First-principles data

PBEsol run on Fe5ZnO8 (F-43m, no. 216), neutral Zn-on-Fe antisite defect (4-fold site), 28-atom cell finished: mean outward shift of the defect site's first shell of neighbours = 0.100 Å, largest shift of a host atom = 0.102 Å
PBE run on MgCd3S4 (Amm2, no. 38), neutral S-site vacancy (next to 4 Cd), 32-atom cell finished: mean outward shift of the defect site's first shell of neighbours = -0.386 Å, largest shift of a host atom = 0.497 Å
PBE run on WMoAl10 (P312), neutral W-on-Al antisite (site 5 of 5), 36-atom cell finished: mean outward shift of the defect site's first shell of neighbours = -0.019 Å, largest shift of a host atom = 0.051 Å
PBEsol run on MgCdTe2 (P3m1), neutral Mg vacancy, 36-atom cell finished: mean outward shift of the defect site's first shell of neighbours = -0.253 Å, largest shift of a host atom = 0.308 Å
PBEsol run on Hf3Ti3N4O6 (Cm, no. 8), neutral Hf-site vacancy (site 1 of 3), 48-atom cell finished: mean outward shift of the defect site's first shell of neighbours = 0.104 Å, largest shift of a host atom = 0.247 Å
r2SCAN run on Pb2SeTe (P1), neutral Pb-on-Se antisite (site 2 of 3), 24-atom cell finished: mean outward shift of the defect site's first shell of neighbours = 0.065 Å, largest shift of a host atom = 0.120 Å
PBEsol run on Na2MgZnAs2 (P-4m2, no. 115), neutral Na-site vacancy, under -2% of biaxial strain in the (001) plane, 24-atom cell finished: mean outward shift of the defect site's first shell of neighbours = -0.049 Å, largest shift of a host atom = 0.123 Å
r2SCAN run on Sn9Si3O16 (C222, no. 21), neutral Sn-site vacancy (site 2 of 3), 28-atom cell finished: mean outward shift of the defect site's first shell of neighbours = 0.128 Å, largest shift of a host atom = 0.351 Å
r2SCAN run on ScCu2GaO4 (P-3m1, no. 164), neutral Ga-on-Sc antisite defect, 32-atom cell finished: mean outward shift of the defect site's first shell of neighbours = -0.078 Å, largest shift of a host atom = 0.081 Å
PBE run on Ti3CN2 (P-3m1, no. 164), neutral N-on-C antisite defect, 24-atom cell finished: mean outward shift of the defect site's first shell of neighbours = 0.008 Å, largest shift of a host atom = 0.014 Å
PBE run on Zn2SSe (P-4m2, no. 115), neutral Zn-site vacancy, 32-atom cell finished: mean outward shift of the defect site's first shell of neighbours = -0.074 Å, largest shift of a host atom = 0.159 Å
PBE run on Nb2WCN2 (P3m1, no. 156), neutral N-site vacancy (next to 3 Nb and 3 W), 24-atom cell finished: mean outward shift of the defect site's first shell of neighbours = 0.005 Å, largest shift of a host atom = 0.019 Å
PBEsol run on WSiC2 (P3m1, no. 156), neutral C-site vacancy (next to 4 W), 32-atom cell finished: mean outward shift of the defect site's first shell of neighbours = -0.276 Å, largest shift of a host atom = 0.302 Å
PBE run on V6PtSi (Pm-3), neutral Si vacancy, 32-atom cell finished: mean outward shift of the defect site's first shell of neighbours = 0.047 Å, largest shift of a host atom = 0.065 Å
PBEsol run on Sn4S4SeTe3 (Cm, no. 8), neutral Se-on-Sn antisite defect (next to 4 S, 1 Se and 1 Te), 24-atom cell finished: mean outward shift of the defect site's first shell of neighbours = -0.046 Å, largest shift of a host atom = 0.097 Å
PBE run on InAlN2 (Pmc2_1, no. 26), neutral In-on-Al antisite defect, 32-atom cell finished: mean outward shift of the defect site's first shell of neighbours = 0.221 Å, largest shift of a host atom = 0.232 Å
PBEsol run on Y2Sc3N5 (C2/m), neutral N vacancy (site 3 of 3), 30-atom cell finished: mean outward shift of the defect site's first shell of neighbours = 0.105 Å, largest shift of a host atom = 0.165 Å
PBEsol run on Si2CGe (P3m1, no. 156), neutral Ge-on-Si antisite defect (site 1 of 6), 36-atom cell finished: mean outward shift of the defect site's first shell of neighbours = 0.051 Å, largest shift of a host atom = 0.070 Å
PBEsol run on PtPd5Si3 (Cm, no. 8), neutral Si-on-Pd antisite defect (site 2 of 3), 27-atom cell finished: mean outward shift of the defect site's first shell of neighbours = 0.132 Å, largest shift of a host atom = 0.238 Å
r2SCAN run on half-Heusler TiCoSb (F-43m, no. 216), neutral Ti-site vacancy, 24-atom cell finished: mean outward shift of the defect site's first shell of neighbours = 0.005 Å, largest shift of a host atom = 0.024 Å
r2SCAN+D3(BJ) run on TiSnS3Se (P3m1, no. 156), neutral Se-on-S antisite defect (site 1 of 6), 36-atom cell finished: mean outward shift of the defect site's first shell of neighbours = 0.053 Å, largest shift of a host atom = 0.069 Å
PBEsol run on Cd3Zn5S4Se4 (P1, no. 1), neutral Cd-site vacancy (site 3 of 3), 32-atom cell finished: mean outward shift of the defect site's first shell of neighbours = -0.199 Å, largest shift of a host atom = 0.285 Å
PBEsol run on HfZr2N3 (I4/mmm, no. 139), neutral N-site vacancy (next to 4 Hf and 2 Zr), 30-atom cell finished: mean outward shift of the defect site's first shell of neighbours = 0.050 Å, largest shift of a host atom = 0.063 Å
r2SCAN+D3(BJ) run on WMoSSe3 (P3m1, no. 156), neutral W-site vacancy, 24-atom cell finished: mean outward shift of the defect site's first shell of neighbours = -0.016 Å, largest shift of a host atom = 0.097 Å
PBEsol run on YRh2 (Fd-3m), neutral Y vacancy, 24-atom cell finished: mean outward shift of the defect site's first shell of neighbours = -0.058 Å, largest shift of a host atom = 0.416 Å
PBE+D3(BJ) run on VSeS (P-6m2), neutral Se vacancy (site 2 of 2), 36-atom cell finished: mean outward shift of the defect site's first shell of neighbours = 0.450 Å, largest shift of a host atom = 1.571 Å
LDA run on ZrTiN2 (R-3m), neutral Ti vacancy, 28-atom cell finished: mean outward shift of the defect site's first shell of neighbours = 0.111 Å, largest shift of a host atom = 0.116 Å
PBEsol run on Ba2FeNbO6 (P4/mmm, no. 123), neutral O-site vacancy (next to 2 Nb), 30-atom cell (remark: not the ground state) finished: mean outward shift of the defect site's first shell of neighbours = 0.144 Å, largest shift of a host atom = 0.279 Å
PBEsol run on FeAsCl (Pmn2_1, no. 31), neutral Fe-on-As antisite defect, 24-atom cell finished: mean outward shift of the defect site's first shell of neighbours = -0.046 Å, largest shift of a host atom = 0.090 Å
PBEsol run on Zn2SeTe (P-4m2, no. 115), neutral Te-on-Se antisite defect, 32-atom cell finished: mean outward shift of the defect site's first shell of neighbours = 0.136 Å, largest shift of a host atom = 0.136 Å
PBE run on GeSi2 (C2/m, no. 12), neutral Si-site vacancy (site 2 of 4), 36-atom cell finished: mean outward shift of the defect site's first shell of neighbours = -0.221 Å, largest shift of a host atom = 0.294 Å
PBEsol run on Pd3Bi2S2 (R-3m, no. 166), neutral Bi-on-S antisite defect, 28-atom cell finished: mean outward shift of the defect site's first shell of neighbours = 0.109 Å, largest shift of a host atom = 0.519 Å